{"formula": "Cd4SnSiO8", "sg": "P2/m, #10", "xc": "TPSS", "remark": "doubtful: it includes the strain energy of another functional's geometry", "formation energy [eV/atom]": -1.53}
{"formula": "Ga2AlPAs2", "sg": "I-4m2, #119", "xc": "PBE", "formation energy [eV/atom]": -0.41}
{"formula": "Li2ScSbS4", "sg": "C2/m", "xc": "PBE", "formation energy [eV/atom]": -1.22}
{"formula": "HfZn2Ge", "sg": "P4/mmm, #123", "xc": "PBEsol", "formation energy [eV/atom]": -0.34}
{"formula": "Sr2Ni2In", "sg": "C2/c, #15", "xc": "PBE", "formation energy [eV/atom]": -0.18}
{"formula": "Ba4SbNbS8", "sg": "C2/m, #12", "xc": "SevenNet-l3i5 (machine-learned potential)", "formation energy [eV/atom]": -1.46}
{"formula": "CdZn2SnSe2Te2", "sg": "Cmm2", "xc": "SevenNet-0+D3(BJ) (machine-learned potential)", "remark": "doubtful: it relaxed to a cell whose proportions differ from the given one's by over 8%", "formation energy [eV/atom]": -0.41}
{"formula": "Pt2Si", "sg": "Pnma, #62", "xc": "PET-OMat-S (machine-learned potential)", "formation energy [eV/atom]": -0.63, "measured": "Pt2Si (I4/mmm): formation enthalpy = -0.737 eV/atom (298 K)"}